Simulation summary

When a (110)-oriented BiF3 surface in Cmcm, #63 (13.7 Å thin film) is calculated with HISS+SOC, the computed direct band gap is 6.056 eV.
We ran rev-vdW-DF2 on SnSiS3 in R3c, #161 (remark: doubtful) and found that its effective mass of electrons is 0.79 m0.
When Ga substituting for Rh in SrRhPF in P4/nmm (1 in 8) is calculated with r2SCAN, the near-Fermi-level density of states (DOS, window half-width ≈ 0.4 eV) is 0.338 states/eV per atom.
We ran PBEsol on Rh substituting for Ir in La3IrO7 in Cmcm (1 in 4) and found that its near-Fermi-level density of states (DOS, window half-width ≈ 0.4 eV) is 0.404 states/eV per atom, its spin polarization P close to the Fermi level is -34.02 %, its net spin magnetic moment per cell is 7.589 Bohr magnetons and its largest local magnetic moment (spin contribution) is 0.958 Bohr magnetons.
When a (110)-oriented ZrAg2In surface in P4mm, #99 (6.8 Å thin film) is calculated with r²SCAN+D3(BJ)-ATM, the E_vac − EF is 4.1 eV.
When the (010) surface of BaLaCuS3 in P21/m (6.1 Å film) is calculated with HSE06, the CBM depth below vacuum is 2.6 eV.
We ran r2SCAN on the (110) surface of TiRuIrAl in F-43m (10.7 Å film) and found that its E_vac − EF is 4.6 eV.
When ordered Ba0.5Sr0.5InP in Imma, #74 is calculated with r2SCAN, the volume per atom is 31 Å3/atom.
We ran HSE06 on a (100)-oriented ordered Cd0.4Hg0.4Zn0.2Te surface in I-4m2, #119 (9.1 Å thin film) and found that its computed direct band gap is 1.608 eV.
We ran r²SCAN+rVV10 on TaW2Mo2Si10 in I4/mmm, #139 and found that its near-Fermi-level density of states (DOS, window half-width ≈ 0.4 eV) is 0.156 states/eV per atom.
We ran r2SCAN on the point defect Mo_{Nb}^{0} (site 2 of 4) in Nb7Mo in P4/mmm, #123 (32-site supercell) and found that its mean outward NN displacement Δr around the defect is -0.035 angstrom and its max. displacement of host atoms is 0.040 angstrom.
When a (10-10)-oriented TiMn2O6 surface in P-31m, #162 (4.1 Å thin film) is calculated with HSE06 (remark: not the ground state), the largest local magnetic moment (spin contribution) is 2.943 Bohr magnetons.
We ran r2SCAN on the (001) surface of Ca2PN3 in Cmce (5.6 Å film) and found that its VBM depth below vacuum is 4.2 eV.
We ran LDA on a (111)-oriented fcc Co surface (14.0 Å thin film) and found that its total magnetic moment per atom is 1.6 μ_B/atom.
We ran HSE06 on a (101)-oriented Sr4SnP surface in P4/mmm, #123 (8.7 Å thin film) and found that its near-Fermi-level density of states (DOS, window half-width ≈ 0.2 eV) is 0.414 states/eV per atom.
We ran HSE06 on a (100)-oriented Na2TlNbO4 surface in I-42m, #121 (8.8 Å thin film) and found that its computed direct band gap is 3.552 eV.
When a (001)-oriented YRuSn2 surface in Cmcm, #63 (14.7 Å thin film) is calculated with PBEsol, the E_vac − EF is 4.1 eV.
We ran LDA on the point defect V_{Ag}^{0} (next to 10 Ag and 2 Se) in Ag5Se in P-62m, #189 (36-site supercell) and found that its near-Fermi-level density of states (DOS, window half-width ≈ 0.4 eV) is 0.207 states/eV per atom.
When the (11-20) surface of CrRh3 in P-6m2 (8.0 Å film) is calculated with PBEsol, the E_vac − EF is 4.6 eV.
We ran HISS on a (001)-oriented Pb4CdS5 surface in I4/m, #87 (8.8 Å thin film) and found that its CBM depth below vacuum is 3.1 eV.
We ran HSE06 on a (001)-oriented BiInO3 surface in Pnma, #62 (5.6 Å thin film) and found that its average distance from each atom to its closest neighbor is 2.088 angstrom, its film thickness t from the outermost nuclear positions is 4.433 angstrom and its shortest nearest-neighbor distance is 2.049 angstrom.
When the point defect Rh_{V}^{0} in VRh3 in P6_3/mmc, #194 (24-site supercell) is calculated with r²SCAN+SOC, the near-Fermi-level density of states (DOS, window half-width ≈ 0.4 eV) is 0.851 states/eV per atom.
We ran PET-MAD-S 1.6 (machine-learned potential) on W3AgRh8 in P1, #1 (short dopant–dopant distance) and found that its E(pair) − E(isolated defects) is -0.041 eV.
We ran PBEsol on KSnF3 in R-3, #148 and found that its K0 is 18 GPa.
We ran PBEsol on the point defect Fe_{Si} in beta-K2SO4-type Ba2SiO4 (substitution level 1/4) and found that its net spin magnetic moment per cell is 4 Bohr magnetons and its largest local magnetic moment (spin contribution) is 2.687 Bohr magnetons.
We ran r2SCAN on a (11-20)-oriented UCuGa surface in P6_3/mmc, #194 (9.1 Å thin film) and found that its near-Fermi-level density of states (DOS, window half-width ≈ 0.2 eV) is 1.040 states/eV per atom, its spin polarization P close to the Fermi level is 43.68 % and its largest local magnetic moment (spin contribution) is 2.607 Bohr magnetons.
When the (001) surface of Mg2ZnO3 in P4/nmm (12.7 Å film) is calculated with PBEsol, the CBM depth below vacuum is 3.5 eV.
We ran LDA on the point defect V_{Li}^{0} in LiBr in F-43m, #216 (54-site supercell) and found that its net spin magnetic moment per cell is 1 Bohr magnetons and its largest local magnetic moment (spin contribution) is 0.185 Bohr magnetons.
We ran PBEsol on a (100)-oriented Ti2CuH2 surface in I4/mmm, #139 (7.8 Å thin film) and found that its E_vac − EF is 3.9 eV.
We ran HSE06 on a (100)-oriented Y4ZnGa3 surface in Imm2, #44 (9.9 Å thin film) and found that its E_vac − EF is 3.2 eV.
We ran WC on InSn2 in I4/mmm, #139 and found that its volume per atom is 27 Å3/atom.
We ran PBEsol on a (11-20) film of Mg2InN (about 8 Å thick (on the ordered crystal's own axes), with Sc for the outermost In) (remark: doubtful) and found that its near-Fermi-level density of states (DOS, window half-width ≈ 0.2 eV) is 0.408 states/eV per atom.